Computed values

When substitutional Os on the Zr site in monoclinic ZrO2 (charge +1, spin 3/2, about C1 symmetry, nucleus: Zr with 7 O at 2.04 to 2.35 Å, 3.38 Å from the atom with the most spin) is calculated with DD-PBE0 on HSE06 geometries (remark: not checked against measurements), the quadrupole interaction constant eQV_zz/h for zirconium-91 is -29.6 MHz.